At the r2SCAN level, Zr₅Co₄Pt in P4/mmm shows a Bader partial charge averaged over Zr sites of 1.41 e, a Bader partial charge averaged over Co sites of -1.32 e and a Bader partial charge averaged over Pt sites of -1.76 e.
According to r2SCAN, MgCd₂OsO₆ in P2₁/c has a Bader partial charge averaged over Mg sites of 1.77 e, a Bader partial charge averaged over Cd sites of 1.35 e, a Bader partial charge averaged over Os sites of 2.56 e and a Bader partial charge averaged over O sites of -1.17 e.
According to r2SCAN, Pt₇Zn in Fm-3m has a Bader partial charge averaged over Pt sites of -0.12 e and a Bader partial charge averaged over Zn sites of 0.83 e.
At the r2SCAN level, Ca₂Ni₄Ge₃P in P-4m2 shows a Bader partial charge averaged over Ca sites of 1.40 e, a Bader partial charge averaged over Ni sites of -0.32 e, a Bader partial charge averaged over Ge sites of -0.28 e and a Bader partial charge averaged over P sites of -0.66 e.